Compound & System & Method & Remark & Distance from Si to Ga (the nearest Ga) [Å] & Stretching force constant between Si and Ga (the nearest Ga) [eV/Å²] & Distance from Si to Ga (the 2nd nearest Ga) [Å] & Stretching force constant between Si and Ga (the 2nd nearest Ga) [eV/Å²] & Distance from Si to Ga (the 3rd nearest Ga) [Å] & Stretching force constant between Si and Ga (the 3rd nearest Ga) [eV/Å²] \\
\hline
hexagonal gallium nitride & point defect Si_N, charge-neutral, 1 unpaired spin & GGA-PBEsol & from a small supercell, whose images affect the defect strongly & 2.21 & 13.3 & 2.21 & 12.1 & 2.22 & 11.2 \\